Formula & Space group & Theory & Remark & Result \\
\hline
orthorhombic Al$_2$Ba$_5$S$_8$ & Cmce & r²SCAN+rVV10 & - & electrons per atom (filled shells, Ba 5p) 6.0; band centre from the valence band top (filled shells, Ba 5p) -11.95 eV; electrons per atom (filled shells, Al 3p) 1.8; electrons per atom (filled shells, S 3p) 5.2; band centre from the valence band top (filled shells, S 3p) -1.52 eV \\
tetragonal PtCs$_2$H$_4$ & P4$_2$/mnm & DFT (r2SCAN) & - & electron mass (in the ab plane) 1.5 m_e; electron mass (along c) 1.9 m_e \\
rhombohedral TiCaAs$_2$ & R-3m & DFT (r2SCAN) & - & quadrupole coupling size (Ti) 8.50 MHz; highest NQR line (Ti) 1.82 MHz; field gradient Vzz (As) -2.83 ×10²¹ V/m²; field gradient's asymmetry (As) 0.00; quadrupole coupling size (As) 21.3 MHz; highest NQR line (As) 10.7 MHz \\
tetragonal In$_2$HgY & P4/mmm & DFT (r2SCAN) & - & plasma frequency 5.67 eV; rms Fermi velocity 9.52 ×10⁵ m/s; resistivity times mean free path 15.2 ×10⁻¹⁶ Ω m²; lowest plasma frequency 5.64 eV; highest plasma frequency 5.74 eV; resistivity times mean free path along best axis 14.4 ×10⁻¹⁶ Ω m² \\
tetragonal ULi$_3$S$_4$ & I4/mmm & DFT (r2SCAN) & - & electron mass (in the ab plane) 3.4 m_e; electron mass (along c) 13 m_e \\
Bi4Te3Se3 & R3m & r²SCAN+rVV10 shifted to the HSE06 gap & - & refractive index at long wavelengths 4.47; electronic permittivity 20.0; refractive index at 589 nm 6.42; birefringence at long wavelengths 0.274; birefringence at 589 nm 1.291; onset of direct absorption at 1 per μm 0.89 eV \\
orthorhombic Nb$_2$Ta$_3$Ti & Cmmm & DFT (r2SCAN) & - & field gradient Vzz (Ti) -0.93 ×10²¹ V/m²; field gradient's asymmetry (Ti) 0.12; quadrupole coupling size (Ti) 5.58 MHz; highest NQR line (Ti) 1.19 MHz; field gradient Vzz (Nb) -1.93 ×10²¹ V/m²; field gradient's asymmetry (Nb) 0.38 \\
alpha-ammonium dinitramide (N$_4$H$_4$O$_4$) & - & r²SCAN+rVV10 & - & electron density of states mass 4.5 m_e; effective density of conduction states at 300 K 2.4e+20 per cm³; distance to the next conduction band 0.00 eV; hole mass 11 m_e; hole density of states mass 9.3 m_e; effective density of valence states at 300 K 7.1e+20 per cm³ \\
orthorhombic AmRb$_5$O$_4$ & Pmmn & hybrid DFT (HSE06) & - & calculated least direct gap 1.81 eV \\
CoC2O4·4H2O & P-1 & r²SCAN+U+rVV10 & - & electron effective mass 5.10 electron masses \\
orthorhombic AuCuCa$_2$ & Amm2 & DFT (r2SCAN) & - & interband ε2 (3 eV) 5.3; interband ε2 (5 eV) 3.4 \\
tetragonal In$_{12}$MgCa$_3$ & P4/mmm & DFT (r2SCAN) & - & width of hyperbolic range 0.00 eV; mean interband ε2 from 800 to 2500 nm 65 \\
tetragonal Al$_3$Zn$_4$AuBa$_2$ & P-4m2 & DFT (r2SCAN) & - & field gradient Vzz (Ba) -3.08 ×10²¹ V/m²; field gradient's asymmetry (Ba) 0.69; quadrupole coupling size (Ba) 17.6 MHz; highest NQR line (Ba) 9.44 MHz \\
rhombohedral TaFrF$_6$ & R-3 & r²SCAN shifted to the HSE06 gap & - & refractive index at long wavelengths 1.51; electronic permittivity 2.27; refractive index at 589 nm 1.52; birefringence at long wavelengths 0.012; birefringence at 589 nm 0.012; Abbe number 73 \\
Cs2PaW3O12 & R-3m & DFT (r2SCAN) & - & absorption of a small sphere in water (400 to 700 nm) 0.38 μm²/μm³; absorption of a small sphere in water (700 to 1350 nm) 1.4 μm²/μm³ \\
hexagonal HgAgAc & P-6m2 & DFT (r2SCAN) & - & mean Bader charge (Ac) 1.63 e; mean Bader charge (Ag) -0.68 e; mean Bader charge (Hg) -0.95 e \\
rhombohedral ZrHgK$_2$I$_6$ & R3 & r²SCAN+rVV10 & - & mean Bader charge (K) 0.86 e; mean Bader charge (Hg) -0.04 e; mean Bader charge (Zr) 2.04 e; mean Bader charge (I) -0.62 e \\
monoclinic IrYSr$_2$O$_6$ & P2$_1$/c & DFT (r2SCAN) & - & sizes of spin moments (with spin-orbit coupling, Ir) 0.75 μB; net spin moment (with spin-orbit coupling) 1.75 μB per formula unit \\
monoclinic VSrI$_4$ & C2/m & hybrid DFT (HSE06) & - & calculated band gap 3.75 eV \\
orthorhombic Ga$_2$Rh$_3$Ni$_3$ & Pmmm & DFT (r2SCAN) & - & resistivity times mean free path along worst axis 33.7 ×10⁻¹⁶ Ω m² \\
monoclinic Ag$_4$AsSe$_3$ & Cc & DFT (r2SCAN) & - & formation energy -0.05 eV per atom \\
monoclinic AgHoSrTe$_3$ & P2$_1$/m & r²SCAN+rVV10 & - & hole mass (along b) 0.23 m_e; hole mass (at 16° from the normal to the bc plane) 1.1 m_e; hole mass (at 16° from c) 3.6 m_e \\
ScHfZr6 & Amm2 & DFT (r2SCAN) & - & elastic constant (C11) 162 GPa; elastic constant (C12) 58.5 GPa; elastic constant (C13) 58.6 GPa; elastic constant (C22) 160 GPa; elastic constant (C23) 54.2 GPa; elastic constant (C33) 160 GPa \\
Y6BTe5 & C2/m & r²SCAN+rVV10 & - & states at the Fermi level 0.49 per eV per atom \\
C10H16MoN6 & P-1 & hybrid DFT (HSE06) & - & calculated least direct gap 2.13 eV; calculated band gap with spin-orbit coupling 2.13 eV \\
Ag4PuF10 & I4/m & r²SCAN+U & - & plasma frequency 0.52 eV; rms Fermi velocity 0.54 ×10⁵ m/s; resistivity times mean free path 107 ×10⁻¹⁶ Ω m²; lowest plasma frequency 0.40 eV; highest plasma frequency 0.70 eV; resistivity times mean free path along best axis 67.2 ×10⁻¹⁶ Ω m² \\
hexagonal Al$_9$Pd$_2$Ba & P6/mmm & DFT (r2SCAN) & - & resistivity times mean free path along worst axis 22.7 ×10⁻¹⁶ Ω m² \\
rhombohedral ZnCdTeSe & R3m & r²SCAN+rVV10 & - & electron density of states mass 0.11 m_e; effective density of conduction states at 300 K 9.4e+17 per cm³; distance to the next conduction band 1.26 eV; hole mass 0.51 m_e; hole density of states mass 1.2 m_e; effective density of valence states at 300 K 3.2e+19 per cm³ \\
monoclinic AlBa$_2$Se$_4$ & P2$_1$/c & r²SCAN+rVV10 & - & mean Bader basin volume (Ba) 27.4 Å³; mean Bader basin volume (Al) 6.1 Å³; mean Bader basin volume (Se) 37.8 Å³ \\
triclinic C$_{20}$H$_{32}$Ag$_2$N$_6$O$_6$P$_2$ & P-1 & r²SCAN+rVV10 & - & bulk over shear modulus 3.11; longitudinal sound speed 3.87 km/s; transverse sound speed 1.84 km/s; mean sound speed 2.07 km/s; Debye temperature 297 K; minimum lattice thermal conductivity 0.98 W/(m K) \\
jacobsite (manganese ferrite) & - & r²SCAN + spin-orbit coupling & - & orbital moments (spins along a, Mn) -0.003 μB; orbital moments (spins along a, Fe) 0.015 μB \\
monoclinic Zn$_3$GeF$_8$ & Cm & DFT (r2SCAN) & elastically unstable & elastic constant (C11) 54.9 GPa; elastic constant (C12) 24.3 GPa; elastic constant (C13) 16.2 GPa; elastic constant (C22) 80.4 GPa; elastic constant (C23) 8.1 GPa; elastic constant (C33) 31.7 GPa \\